Calculated properties

crystal, space group, method, remark, electron band mass [m₀]
tetragonal TiCu2MgTe4, I-42m, DFT-PBEsol, doubtful, 0.57